Calculated properties

crystal & space group & case & method & remark & result \\
\hline
Zr3Fe2Rh & No. 123 & - & DFT (PBEsol) & - & bulk elastic modulus 167 GPa \\
LaRuFeP2 & No. 119 & point defect Hf_{La}, site fraction 1/5 & HSE06 hybrid DFT & - & mean density of states in a window of roughly ±0.4 eV centred on E_F 0.274 states/eV per atom \\
Sr2Au4AgSn3 & No. 115 & neutral point defect Sr_{Sn} (5-fold site), 30 atoms/cell & HSE06 hybrid DFT & - & mean density of states in a window of roughly ±0.4 eV centred on E_F 0.304 states/eV per atom \\
KInTe2 & No. 140 & neutral point defect Te_{In}, 32 atoms/cell & PBEsol+D3(BJ) & - & net magnetic moment of the simulation cell (spin only) 1 Bohr magnetons; maximum atom-resolved spin moment 0.339 Bohr magnetons \\
chalcopyrite CuAlTe2 & - & point defect Ti_{Al}, site fraction 1/8 & PBEsol+DMFT & - & largest local d moment surviving at long times in the paramagnet 1.124 Bohr magnetons; largest equal-time local magnetic moment of any d shell 1.695 Bohr magnetons \\
YScIn2N4 & No. 10 & neutral point defect Y_{Sc}, vs. pure elements, 32 atoms/cell & MACE-MPA-0 (machine-learned potential) & - & E_form 0.28 eV \\
(001)-oriented Ti3W surface & No. 63 & 8.8 Å thick layer & r2SCAN meta-GGA & - & electron work function 4.30 eV \\
(11-20)-oriented Zn3S2Te surface & No. 156 & 4.0 Å thick layer & r2SCAN meta-GGA & - & conduction band minimum below the vacuum level 2.87 eV \\
MgMn2Cl6 & No. 12 & - & r2SCAN+rVV10 & not the ground state & electron effective mass m* 1.57 m_e \\
Pt13Ag3 & No. 187 & - & HSE06 hybrid DFT & - & mean density of states in a window of roughly ±0.4 eV centred on E_F 0.745 states/eV per atom \\
CdAlSbS & No. 160 & - & PET-OMat-S (machine-learned potential) & without LO-TO splitting & maximum zone-center phonon frequency (no LO-TO splitting) 395 1/cm \\
TiNbAl2 & No. 123 & - & DFT (PBEsol) & - & atomic volume 16.1 A^3/atom \\
Ti3IrRh2 & No. 123 & - & r2SCAN meta-GGA & - & cell length a 2.938 Å; lattice constant c 10.26 Å \\
YIrZn4 & No. 216 & neutral point defect V_{Ir}, 24 atoms/cell & r2SCAN meta-GGA & - & average displacement of first-nearest-neighbor atoms away from the defect site 0.017 Å; largest displacement magnitude among host-lattice atoms 0.086 Å \\
NaBiHf2O6 & R3 & P substituting for O (2-fold site), 1 in 18 & HSE06 hybrid DFT & - & net magnetic moment of the simulation cell (spin only) 1 Bohr magnetons \\
BaAgHgGa3 & No. 194 & - & optB88-vdW & - & mean density of states in a window of roughly ±0.4 eV centred on E_F 0.363 states/eV per atom \\
Ta3VB4 & No. 8 & - & PET-MAD-S 1.6 (machine-learned potential) & - & atomic volume 10.7 A^3/atom \\
SnGe3Si10 & No. 160 & point defect Sb_{Ge} (site 2 of 3), site fraction 1/9 & BLYP & doubtful: it includes the strain energy of another functional's geometry & ΔE_sub 1.25 eV \\
SrNb7O9 & P4/mmm & neutral Nb vacancy (site 1 of 3), 34-atom cell & r2SCAN meta-GGA & - & mean density of states in a window of roughly ±0.4 eV centred on E_F 0.191 states/eV per atom \\
Sr2ScSbO6 & P21/c & - & r2SCAN+rVV10 & - & atomic volume 12.9 A^3/atom \\
CaGeO3 wollastonite & - & point defect Cu_{Ge} (site 2 of 3), site fraction 1/6 & DFT-LDA & - & net magnetic moment of the simulation cell (spin only) 3 Bohr magnetons; maximum atom-resolved spin moment 0.959 Bohr magnetons \\
Zr2WTi2C5 & No. 160 & point defect Hf_{Zr} (site 1 of 2), site fraction 1/8 & HSE06 hybrid DFT & - & ΔE_sub -0.16 eV \\
Pd4Al & No. 198 & - & r2SCAN meta-GGA & - & cell length a 6.650 Å \\
(110)-oriented TaNbMoCr surface & No. 216 & 4.4 Å thick layer & DFT (PBEsol) & - & mean density of states in a window of roughly ±0.2 eV centred on E_F 1.506 states/eV per atom \\
YNiAl5 & P4/mmm & Sc substituting for Y, 1 in 4 & r2SCAN meta-GGA & - & mean density of states in a window of roughly ±0.4 eV centred on E_F 0.303 states/eV per atom \\
ordered In0.25Ga0.75Se & No. 25 & point defect P_{Se} (site 2 of 4), site fraction 1/16 & r2SCAN+D3(BJ) & - & cell length a 3.827 Å; b lattice parameter 16.08 Å; lattice constant c 6.658 Å; mean dopant–neighbour distance over the 3 closest atoms 2.376 Å; lattice volume change on a per-atom basis -1.102 % \\
YScCSe & No. 164 & - & DFT (PBEsol) & - & mean density of states in a window of roughly ±0.4 eV centred on E_F 0.136 states/eV per atom \\
Bi2Si3O9 & No. 176 & point defect Ag_{Bi}, site fraction 1/4 & HSE06 hybrid DFT & doubtful: it includes the strain energy of another functional's geometry & ΔE_sub 6.00 eV \\
(010)-oriented Ti2TaMo6 surface & No. 12 & 19.8 Å thick layer & r2SCAN meta-GGA & - & nearest-neighbor distance averaged over all atoms 2.665 Å; film thickness measured between the outermost atomic centers 17.60 Å; closest atom–atom distance 2.626 Å \\
Al2GeS & I-42d & (110) surface, 7.9 Å film & HSE06 hybrid DFT & doubtful: it includes the strain energy of another functional's geometry & surface formation energy 0.71 J/m² \\
Ba2NiPtO6 & No. 156 & - & HSE06 hybrid DFT & - & electron effective mass m* 1.90 m_e \\
(100)-oriented Sc2SbBi surface & No. 57 & 8.3 Å thick layer & HSE06 hybrid DFT & doubtful & theoretical VBM–CBM gap 0.21 eV \\